DFT results

rhombohedral Cu3TeO3F3 [#146]; PBEsol+D3(BJ) (remark: doubtful: it includes the strain energy of another functional's geometry); E_form -1.03 eV atom⁻¹
MnAuZn6 [P4/mmm], no spin; DFT (PBEsol); unit-cell parameter a 3.738 Å; length of lattice vector c 7.812 Å; crystallographic density Dx 9.799 g/cm³; average distance from each atom to its closest neighbor 2.627 Å
monoclinic MgSn5Te6 [#12]; hybrid DFT (HSE06); E_form -0.38 eV atom⁻¹
tetragonal BaPt2As [#122]; DFT (r2SCAN); atomic volume 27.6 Å3/atom